With PBEsol, we obtain for CuAu-type BiLi a density of states within about 0.2 eV of the Fermi level of 0.320 states/eV per atom and a mean Fermi velocity of 13.60 10⁵ m/s.

With r2SCAN, we obtain for a (010) film of Ag6Au2Sb (about 13 Å thick (on the ordered crystal's own axes), with Cd for the outermost Ag) a density of states within about 0.2 eV of the Fermi level of 0.313 states/eV per atom.

Calculations on the (11-20) surface of rhombohedral AlMo2C (R3m) (6.0 Å film) with HSE06 yield a density of states within about 0.2 eV of the Fermi level of 0.561 states/eV per atom.

Calculations on the (010) surface of orthorhombic NiHfP (Pnma) (5.5 Å film) with PBEsol yield a density of states within about 0.2 eV of the Fermi level of 0.806 states/eV per atom.

With r2SCAN, we obtain for the (11-20) surface of trigonal ZnCuOS (P3m1) (6.6 Å film) a density of states within about 0.2 eV of the Fermi level of 0.438 states/eV per atom.

With HSE06, we obtain for the (11-20) surface of trigonal Ti4Mg2CN (P-3m1) (6.1 Å film) a density of states within about 0.2 eV of the Fermi level of 0.564 states/eV per atom.

Calculations on SrCa2Zn2 (I4/mmm) with LDA yield a density of states within about 0.2 eV of the Fermi level of 1.002 states/eV per atom.

With vdW-DF2, we obtain for tetragonal Ni3Co (P4/mmm) a density of states within about 0.2 eV of the Fermi level of 1.134 states/eV per atom, a mean Fermi velocity of 2.975 10⁵ m/s, a spin polarisation near the Fermi level of -72.51 % and a largest spin moment on one atom of 1.683 μB. Measurements on Ni3Co (Fm-3m) find an ordered moment of 1.9 μB (for Co, neutron diffraction).

Calculations on the (110) surface of monoclinic Pd3PtP (C2/m) (10.6 Å film) with rev-vdW-DF2 yield a density of states within about 0.2 eV of the Fermi level of 0.559 states/eV per atom.

Calculations on the (11-20) surface of trigonal Ni3Sr2 (P-3m1) (8.1 Å film) with PBEsol yield a density of states within about 0.2 eV of the Fermi level of 1.203 states/eV per atom.

With LDA+U, we obtain for a (001) film of ZnMgSr (about 8 Å thick (on the ordered crystal's own axes)) a density of states within about 0.2 eV of the Fermi level of 0.751 states/eV per atom.

With HISS, we obtain for the (100) surface of CeNi2Si2 (I4/mmm) (4.0 Å film) a density of states within about 0.2 eV of the Fermi level of 0.969 states/eV per atom.

With PBEsol, we obtain for a (100) film of CuPtZr4 (about 10 Å thick, with Ti for the outermost Zr) a density of states within about 0.2 eV of the Fermi level of 1.315 states/eV per atom.

Calculations on the (010) surface of monoclinic CuSr2 (C2/m) (6.4 Å film) with r2SCAN (remark: doubtful) yield a density of states within about 0.2 eV of the Fermi level of 0.739 states/eV per atom.

Calculations on the (10-10) surface of trigonal Ir3Mg2Sb (P-3m1) (7.7 Å film) with HISS yield a density of states within about 0.2 eV of the Fermi level of 0.440 states/eV per atom.

Calculations on the (101) surface of tetragonal CoIrGe4 (P4/mmm) (13.3 Å film) with r2SCAN yield a density of states within about 0.2 eV of the Fermi level of 0.441 states/eV per atom.